First-principles data

When the surface reaction HCl_ads + O_ads → OH_ads + Cl_ads on Ru(0001) is calculated with r²SCAN+rVV10//rev-vdW-DF2 (remark: not checked against measurements), the energy of reaction with all species adsorbed separately is -1.38 eV.

When the elementary step Mo(CH$_{3}$)Cl$_{2}$* + * → Mo(CH$_{3}$)Cl* + Cl* on Mo(110) is calculated with RPBE//rev-vdW-DF2 (remark: this method puts whole depositions too far uphill), the energy of reaction with all species adsorbed separately is -1.09 eV.